Simulation summary

Within HSE06 on r²SCAN geometries, an H atom (of a hydroxyl; nearest O at 0.968 and 2.38 Å; its O has In at 2.22 Å (which has 6 O), In at 2.23 Å (6 O)) at interstitial H (charge -1; as a hydroxyl; nearest metals In at 2.5 Å, In at 2.6 Å, In at 2.8 Å, In at 2.9 Å and In at 3.3 Å) in amorphous ternary oxide containing indium and zinc in a mole ratio of 1 to 2 (remark: such values missed their lab check, which had only other elements; a learned potential made the glass; metals trap two of the electrons, and in HSE06 such forms are almost never as stable as charge +1; includes a lasting rearrangement of the glass) is found to have a nuclear quadrupole coupling constant C_Q of ²H of 0.306 MHz and a η_Q of 0.01.
Within LAK on r²SCAN geometries, an H atom (of a hydroxyl; nearest O at 0.974 and 2.02 Å; its O has In at 2.20 Å (which has 6 O), In at 2.22 Å (6 O)) at interstitial H (charge +1; as a hydroxyl; nearest metals Ga at 2.6 Å, In at 2.7 Å, In at 2.7 Å, Zn at 3.2 Å and Ga at 3.2 Å) in amorphous oxide with a metal composition of In:Ga:Zn = 2:3:1 (remark: such values missed their lab check, which had only other elements; a learned potential made the glass; includes a lasting rearrangement of the glass) is found to have a nuclear quadrupole coupling constant C_Q of ²H of 0.273 MHz and a η_Q of 0.06.
An H atom (neighbours Zn at 1.57 Å (which has 3 O), In at 2.25 Å (6 O); nearest O at 2.48 and 2.67 Å) at an O vacancy with one H 2.3 Å away (charge +1; as H on metal; the missing O was bonded to 1 In, 1 Ga and 2 Zn; the metals nearest to the vacant site are Ga at 2.0 Å, Zn at 2.2 Å, Zn at 2.4 Å, In at 3.0 Å and Ga at 3.1 Å) in am-InGaZnO4 was studied in r²SCAN (remark: such values missed their lab check, which had only other elements; a learned potential made the glass), where its nuclear quadrupole coupling constant C_Q of ²H equals 0.071 MHz and its η_Q equals 0.10.